Compound	Case	Functional	Remark	Result
clean α-Al2O3(1-102) surface	ordered monolayer of the thiol C18H38S (R-SH → RS* + H*, R = octadecyl, H* on a surface anion), 4.11 molecules/nm², 1 per cell	optB88-vdW on rev-vdW-DF2 geometries	this kind of calculation missed its lab check; such changes were mostly too negative	change in work function on coating (the step in the vacuum level, with no band bending) 0.23 eV
bare Ag(111)	ordered monolayer of the sulfonic acid C10H5F17O3S (R-SO3H → RSO3* + ½ H2, R = 1H,1H,2H,2H-perfluorodecyl), 2.78 molecules per nm², 1 per cell	rev-vdW-DF2	this kind of calculation missed its lab check; such changes were mostly too negative	change in work function on coating 0.92 eV